Simulation summary

[rev-vdW-DF2] Al/Ru-terminated RuAl(110) with one outermost Al atom replaced by I, iodine relaxes away from the ideal site: perpendicular height of iodine measured from the outermost atoms of the clean surface = 1.26 angstrom, distance of I from the ideal lattice position = 1.26 angstrom, I–Ru NN distance = 2.79 angstrom, I–Al NN distance = 3.30 angstrom, AIM atomic charge q_I = -0.15 e, maximum atomic displacement d_max in the host = 0.12 angstrom